First-principles data

Calculations on the gas-phase ion-pair formation e⁻ + InMePh → InPh⁺ + CH3⁻ + e⁻ with CCSD(T)//ωB97X-D3(BJ) (remark: not checked against measurements) yield a thermochemical onset at 0 K of 8.36 eV.
With PBE0-D3(BJ)//ωB97X-D3(BJ), we obtain for the gas-phase ion-pair formation e⁻ + AlCl2(NMe3) → AlCl2⁻ + NMe3⁺ + e⁻ (remark: not checked against measurements) a thermochemical onset at 0 K of 6.75 eV.
With CCSD(T)//ωB97X-D3(BJ), we obtain for the gas-phase dissociative ionization e⁻ + Se(NMe2) → Se + NMe2⁺ + 2 e⁻ (remark: not checked against measurements; a ground state's spin is unsure; the ion is taken intact, though it has a lower isomer) a thermochemical onset at 0 K of 11.39 eV.
Calculations on dissociative electron ionisation of an isolated AlCl3 molecule into AlCl2⁺, atomic chlorine and 2 outgoing electrons with PBE0-D3(BJ)//ωB97X-D3(BJ) (remark: not checked against measurements) yield a thermochemical onset at 0 K of 12.75 eV.
Calculations on the gas-phase dissociative electron attachment e⁻ + F2 → F⁻ + F (parent molecule: fluorine) with B2GP-PLYP-D3(BJ)//ωB97X-D3(BJ) (remark: not checked against measurements) yield a thermochemical onset at 0 K of -2.03 eV.
Calculations on the CN⁻ + C2F5 fragmentation channel in DEA to gaseous C2F5CN (parent molecule: pentafluoropropionitrile) with PBE0-D3(BJ)//ωB97X-D3(BJ) (remark: not checked against measurements) yield a thermochemical onset at 0 K of 0.85 eV.
With PBE0-D3(BJ)//ωB97X-D3(BJ), we obtain for the dissociative attachment process e + HfFCl2 → Cl + HfFCl⁻ in the gas phase (remark: not checked against measurements) a thermochemical onset at 0 K of 4.13 eV.
Calculations on the gas-phase reaction e + BH2(NH2) → BH(NH2) + H⁺ + 2e with PBE0-D3(BJ)//ωB97X-D3(BJ) (remark: not checked against measurements) yield a thermochemical onset at 0 K of 17.97 eV.
With B2GP-PLYP-D3(BJ)//ωB97X-D3(BJ), we obtain for electron-impact ion-pair formation from gas-phase La(NH2) giving La⁺ + NH2⁻ (remark: not checked against measurements; an atom's spin-orbit lowering may be too small) a thermochemical onset at 0 K of 9.04 eV.
With CCSD(T)//ωB97X-D3(BJ), we obtain for the gas-phase dissociative electron attachment e⁻ + RuOCl2 → RuOCl⁻ + Cl (remark: not checked against measurements; some of this molecule's thresholds have a large triples correction; a ground state's spin is unsure; spin-contaminated) a thermochemical onset at 0 K of 1.11 eV.
With PBE0-D3(BJ)//ωB97X-D3(BJ), we obtain for the gas-phase dissociative electron attachment e⁻ + HNsBu2 → CH3CH2CH(CH3)NHC(CH3)CH2CH3⁻ + H (parent molecule: di-sec-butylamine) (remark: not checked against measurements) a thermochemical onset at 0 K of 3.77 eV.
With PBE0-D3(BJ)//ωB97X-D3(BJ), we obtain for the gas-phase dissociative electron attachment e⁻ + TiCpCl3 → TiCl3⁻ + Cp (remark: not checked against measurements) a thermochemical onset at 0 K of 1.05 eV.
Calculations on the gas-phase dissociative electron attachment e⁻ + FeCpH(CO) → FeH(CO)⁻ + Cp with r²SCAN-D4//ωB97X-D3(BJ) (remark: not checked against measurements) yield a thermochemical onset at 0 K of 2.41 eV.
Calculations on dissociative electron ionisation of an isolated ReBr2 molecule into ReBr⁺, atomic bromine and 2 outgoing electrons with B2GP-PLYP-D3(BJ)//ωB97X-D3(BJ) (remark: not checked against measurements) yield a thermochemical onset at 0 K of 11.71 eV.
With ωB97M-V//ωB97X-D3(BJ), we obtain for the reaction SiFCl(g) + e⁻ → SiCl⁺(g) + F⁻(g) + e⁻ (remark: not checked against measurements) a thermochemical onset at 0 K of 10.19 eV.
With ωB97M-V//ωB97X-D3(BJ), we obtain for the gas-phase ion-pair formation e⁻ + HfCp(OMe) → Hf(OMe)⁺ + Cp⁻ + e⁻ (remark: not checked against measurements; spin-contaminated) a thermochemical onset at 0 K of 8.64 eV.
With CCSD(T)//ωB97X-D3(BJ), we obtain for the gas-phase dissociative ionization e⁻ + BCl2(SMe) → BCl(SMe)⁺ + Cl + 2 e⁻ (remark: not checked against measurements) a thermochemical onset at 0 K of 11.91 eV.
Calculations on the reaction TiF3(OH)(g) + e⁻ → TiF2(OH)⁺(g) + F⁻(g) + e⁻ with CCSD(T)//ωB97X-D3(BJ) (remark: not checked against measurements) yield a thermochemical onset at 0 K of 11.08 eV.
With ωB97M-V//ωB97X-D3(BJ), we obtain for the gas-phase dissociative electron attachment e⁻ + n-C4F9 → CF3CF2CF2CF + F⁻ (parent molecule: nonafluorobutyl radical) (remark: not checked against measurements) a thermochemical onset at 0 K of 1.35 eV.
Calculations on electron-induced dipolar dissociation (DD) of an isolated RhH molecule into Rh⁺ and H⁻ with ωB97M-V//ωB97X-D3(BJ) (remark: not checked against measurements; an atom's spin-orbit lowering may be too small) yield a thermochemical onset at 0 K of 9.33 eV.
With CCSD(T)//ωB97X-D3(BJ), we obtain for the gas-phase dissociative ionization e⁻ + Si(O)HMe → Si(O)Me + H⁺ + 2 e⁻ (remark: not checked against measurements) a thermochemical onset at 0 K of 17.19 eV.
Calculations on the reaction CF3OCF3(g) + e⁻ → CF3OCF2⁺(g) + F⁻(g) + e⁻ (parent molecule: bis(trifluoromethyl) ether) with B2GP-PLYP-D3(BJ)//ωB97X-D3(BJ) (remark: not checked against measurements) yield a thermochemical onset at 0 K of 10.06 eV.
With r²SCAN-D4//ωB97X-D3(BJ), we obtain for the gas-phase dissociative ionization e⁻ + GaMe2(NMe2) → GaMe2⁺ + NMe2 + 2 e⁻ (remark: not checked against measurements) a thermochemical onset at 0 K of 9.18 eV.
Calculations on the gas-phase dissociative electron attachment e⁻ + Zr(NH2)(NMe2) → Zr(NMe2) + NH2⁻ with PBE0-D3(BJ)//ωB97X-D3(BJ) (remark: not checked against measurements; a ground state's spin is unsure) yield a thermochemical onset at 0 K of 3.79 eV.
Calculations on the gas-phase dissociative ionization e⁻ + Ta(NEt)Br3 → TaBr3 + NEt⁺ (rearranged) + 2 e⁻ with r²SCAN-D4//ωB97X-D3(BJ) (remark: not checked against measurements; a ground state's spin is unsure) yield a thermochemical onset at 0 K of 13.02 eV.
Calculations on the gas-phase dissociative electron attachment e⁻ + InMe2Br → InMe2⁻ + Br with ωB97M-V//ωB97X-D3(BJ) (remark: not checked against measurements) yield a thermochemical onset at 0 K of 2.53 eV.
Calculations on the gas-phase dissociative ionization e⁻ + WF6(NHMe2) → WF6 + HNMe2⁺ + 2 e⁻ with ωB97M-V//ωB97X-D3(BJ) (remark: not checked against measurements) yield a thermochemical onset at 0 K of 8.88 eV.
Calculations on the gas-phase dissociative ionization e⁻ + WO2I → WOI⁺ + O + 2 e⁻ with B2GP-PLYP-D3(BJ)//ωB97X-D3(BJ) (remark: not checked against measurements) yield a thermochemical onset at 0 K of 15.35 eV.
With PBE0-D3(BJ)//ωB97X-D3(BJ), we obtain for the dissociation of an isolated VH2 molecule into VH and H⁻ upon capture of a free electron (remark: not checked against measurements) a thermochemical onset at 0 K of 1.74 eV.
With PBE0-D3(BJ)//ωB97X-D3(BJ), we obtain for the gas-phase dissociative ionization e⁻ + B(CH2SiMe3)Cl2 → B(CH2SiMe3)Cl + Cl⁺ + 2 e⁻ (remark: not checked against measurements) a thermochemical onset at 0 K of 18.12 eV.
With PBE0-D3(BJ)//ωB97X-D3(BJ), we obtain for the gas-phase dissociative ionization e⁻ + InCpCl2 → InCl2⁺ + Cp + 2 e⁻ (remark: not checked against measurements) a thermochemical onset at 0 K of 10.27 eV.
With PBE0-D3(BJ)//ωB97X-D3(BJ), we obtain for the gas-phase dissociative ionization e⁻ + TiMeF3 → TiMeF2 + F⁺ + 2 e⁻ (remark: not checked against measurements) a thermochemical onset at 0 K of 23.33 eV.